DFT results

formula  symmetry  system  method  calculated bandgap [eV]
Ga4Br7  R-3m  -0.75% biaxial strain in the (0001) plane  DFT-r2SCAN  2.44
GaGe2SbTe5  P3m1  on the lattice of ScGe2SbTe5  vdW-DF2  0.00
SnGe6SeTe6  No. 8  +1.5% uniaxial strain along [100]  HSE06@PBE  0.66
KLaTi2O6  P4/mmm  -  WC  1.85